Calculated properties

formula & system & theory & remark & log10 of the equilibrium fractional coverage of the molecular (non-dissociated) precursor state at 250 °C, ignoring its reactions \\
\hline
amorphous SiO2 with 4.1 OH per nm² & Mo(CO)6 adsorbed on a full inhibitor layer of acetic acid (bound by AcOH + OH* → C2H3O2* + H2O; 3.4 per nm²), less one molecule per cell,, 1.45 nm² cell, gas at 10 Pa & transition-state theory on ωB97M-V//r²SCAN+rVV10 & not checked against measurements; one patch of a glass that a learned potential made; the slab has a lower form; with estimated vibrations & -6.8 \\